DFT results

With PET-OMat-S (machine-learned potential), we obtain for Sn-site Ga in Ag3SnSe3 (space group R-3, no. 148) (1 of 4 replaced) a substitutional energy of 0.2 eV.